DFT results

| compound | space group | case | theory | remark | result |
|---|---|---|---|---|---|
| tetragonal Ga<sub>3</sub>Co<sub>2</sub>Mn | P4/mmm | - | r2SCAN | - | density of states within about 0.4 eV of the Fermi level 0.479 states/eV per atom; spin polarisation near the Fermi level -18.14 %; largest spin moment on one atom 3.333 μB |
| monoclinic LaCaN<sub>4</sub> | C2 | - | r²SCAN+SOC | - | density of states within about 0.4 eV of the Fermi level 0.454 states/eV per atom |
| tetragonal Ga<sub>2</sub>NiCo<sub>2</sub>IrMn<sub>2</sub> | P-4m2 | Cu<sub>Co</sub> (site 1 of 2), 1 out of 8 | r²SCAN+rVV10 | - | density of states within about 0.4 eV of the Fermi level 0.399 states/eV per atom; spin polarisation near the Fermi level 22.94 %; net spin moment of the cell 37.86 μB; largest spin moment on one atom 3.489 μB |
| monoclinic Al<sub>4</sub>RhMg<sub>2</sub>Ge<sub>2</sub> | C2/m | Sn<sub>Al</sub>, 1 out of 16 | r2SCAN | - | density of states within about 0.4 eV of the Fermi level 0.214 states/eV per atom |
| Pt7Ge | Fm-3m | neutral Ge-on-Pt antisite (next to 12 Pt), 32-atom cell | HSE06 | - | density of states within about 0.4 eV of the Fermi level 0.636 states/eV per atom |
| Co7NiCu4 | P3m1 | Pd substituting for Co (site 4 of 7), 14.3% Pd | r²SCAN+SOC | - | density of states within about 0.4 eV of the Fermi level 0.640 states/eV per atom; largest spin moment on one atom 1.909 μB; largest orbital moment on one atom, in size 0.078 μB |
| YOs3B2 | P6/mmm | neutral Os-on-Y antisite, 36-atom cell | r2SCAN | - | density of states within about 0.4 eV of the Fermi level 0.527 states/eV per atom |
| trigonal Al<sub>6</sub>RhIr<sub>3</sub> | P3m1 | neutral V<sub>Ir</sub> (site 2 of 3), cell size N<sub>atoms</sub> = 30 | LDA | - | density of states within about 0.4 eV of the Fermi level 0.446 states/eV per atom |
| Ta8VCr3Fe4 | P4/mmm | - | TM | doubtful | density of states within about 0.4 eV of the Fermi level 0.687 states/eV per atom; spin polarisation near the Fermi level -28.59 %; largest spin moment on one atom 0.901 μB |
| tetragonal Al<sub>2</sub>CuHf | P4/mmm | - | HSE06 | - | density of states within about 0.4 eV of the Fermi level 0.279 states/eV per atom |
| tetragonal AlPd<sub>9</sub>Ti<sub>2</sub> | P4/mmm | Pb<sub>Al</sub>, 1 out of 4 | r2SCAN | - | density of states within about 0.4 eV of the Fermi level 0.384 states/eV per atom |
| tetragonal AlFe<sub>14</sub>Si | P4/mmm | neutral V<sub>Fe</sub> (site 1 of 5), cell size N<sub>atoms</sub> = 32 | BEEF-vdW | - | density of states within about 0.4 eV of the Fermi level 0.802 states/eV per atom; spin polarisation near the Fermi level -25.24 %; net spin moment of the cell 62.42 μB; largest spin moment on one atom 2.485 μB |
| trigonal IrZr<sub>6</sub>Te<sub>2</sub> | P31m | - | PBEsol | - | density of states within about 0.4 eV of the Fermi level 0.709 states/eV per atom |
| orthorhombic Mn<sub>4</sub>NbTi<sub>3</sub> | Pmmm | Cd<sub>Mn</sub> (next to 4 Nb and 4 Ti), 25% Cd doping | PBEsol | doubtful: the average over energy may be far from the value at the Fermi level itself, and can even change the other way | density of states within about 0.4 eV of the Fermi level 0.874 states/eV per atom |
| MgAg6Al | P4/mmm | Cd substituting for Al, 1 in 4 | HSE06 | - | density of states within about 0.4 eV of the Fermi level 0.249 states/eV per atom |
| L12 Sn<sub>3</sub>La | - | - | r2SCAN | - | density of states within about 0.4 eV of the Fermi level 0.512 states/eV per atom |
| trigonal Zr<sub>3</sub>Hf<sub>2</sub>N<sub>4</sub> | P-3m1 | neutral V<sub>Zr</sub> (6-fold site), cell size N<sub>atoms</sub> = 36 | HSE06 | - | density of states within about 0.4 eV of the Fermi level 0.278 states/eV per atom |
| orthorhombic Ga<sub>3</sub>Zn<sub>6</sub>Au<sub>3</sub>Sr<sub>2</sub>Ba | Fmm2 | - | PBEsol | - | density of states within about 0.4 eV of the Fermi level 0.476 states/eV per atom; energy of mixing from BaAuZn2Ga and SrAuZn2Ga in the I4mm structure 1.437 meV/atom |
| monoclinic Sn<sub>3</sub>ZrS<sub>5</sub>BrTe<sub>2</sub> | Cm | distant pair | HSE06 | - | density of states within about 0.4 eV of the Fermi level 0.216 states/eV per atom |
| monoclinic RhPO<sub>5</sub> | C2/c | - | r²SCAN-L | - | density of states within about 0.4 eV of the Fermi level 0.557 states/eV per atom; largest spin moment on one atom 0.007 μB |
| tetragonal NbTaSr<sub>2</sub>O<sub>6</sub> | P4/mmm | neutral Nb<sub>Ta</sub>, cell size N<sub>atoms</sub> = 40 | HSE06 | - | density of states within about 0.4 eV of the Fermi level 0.214 states/eV per atom |
| MgCu4In | F-43m | Ag substituting for Cu, 1 in 16 | HSEsol | - | density of states within about 0.4 eV of the Fermi level 0.329 states/eV per atom |
| monoclinic Zn<sub>3</sub>Fe<sub>3</sub>Sc<sub>6</sub>BC<sub>2</sub> | C2/m | - | SCAN | - | density of states within about 0.4 eV of the Fermi level 0.422 states/eV per atom |
| orthorhombic IrTa | Pmma | - | r²SCAN-L | - | density of states within about 0.4 eV of the Fermi level 0.776 states/eV per atom |